compound  symmetry  system  measured  method  theoretical band gap [eV]
Ga$_{2}$Ce(11$\bar{2}$0) surface  P6/mmm, hexagonal  6.3 Å film  bulk Ga2Ce (AlB2 type, P6/mmm): band gap = 0 eV (a metal, no gap)  BLYP+SOC  0.0
NiPtFe$_{2}$(100) surface  I$\bar{4}$m2, tetragonal  3.7 Å film  -  r2SCAN  0.0
IrScY(10$\bar{1}$0) surface  P$\bar{6}$2m, hexagonal  18.3 Å film  -  vdW-DF-C09  0.0
TaNb4Ga3  I4/mcm  (101) surface, 9.1 Å film  -  HSE06  0.0
InPtZr(110) surface  F$\bar{4}$3m, cubic  9.0 Å film  -  PBEsol  0.0
ZrTi$_{2}$CrN$_{4}$  R3m, rhombohedral  -  -  r2SCAN  0.0
LaCo2Zn5  Immm  (010) surface, 10.8 Å film  -  HSE12s  0.0
Pb$_{2}$Lu(100) surface  I4/mmm, tetragonal  11.5 Å film  -  HSE06  0.0
CuBiS2  Fdd2  -  CuBiS2 (Pnma): band gap = 1.65 eV (approximate value)  HISS  0.9
HgMnCu$_{4}$Ge$_{2}$Te$_{8}$  Amm2, orthorhombic  -  -  r2SCAN  0.0
InTi$_{3}$(111) surface  Pm$\bar{3}$m, cubic  7.1 Å film  -  r²SCAN+SOC  0.0
La$_{4}$GeP$_{2}$  Cmcm, orthorhombic  -  -  HSEsol  0.0
IrTiO$_{4}$(110) surface  I4$_{1}$md, tetragonal  9.3 Å film  -  PBEsol  0.0
PtSeTe  P21/m  (010) surface, 5.9 Å film  -  HSE06  0.0
AgYSrSTe$_{2}$  Cmcm, orthorhombic  -  -  PBEsol  0.7
Au$_{3}$Zn$_{3}$Rh$_{4}$Y$_{6}$  Amm2, orthorhombic  -  -  r2SCAN  0.0